Simulation summary

V_O–NH complex near the a-SiO2/a-InGaZnO4 interface (model 2), in the amorphous SiO2, 1.7 Å away from interface 1
functional: HISS
remark: one site in one model; a metastable level in HSE06; the same calculation in HSE06 missed its lab check
(+2/+1) charge transition level above the a-InGaZnO4 VBM: 1.29 eV
(+1/0) charge transition level above the a-InGaZnO4 VBM: 0.92 eV

V_Ga + H near the interface of an amorphous Al2O3 film on amorphous InGaZnO4, in the amorphous InGaZnO4, 2.2 Å away from interface 1
functional: TASK
remark: one site in one model; a metastable level in HSE06; the passivant doesn't stay bonded at the defect; includes a wider rearrangement of the stack; an unsure charge correction; its depth differs with its charge; the same calculation in HSE06 missed its lab check
(0/-1) charge transition level above the a-InGaZnO4 VBM: 1.00 eV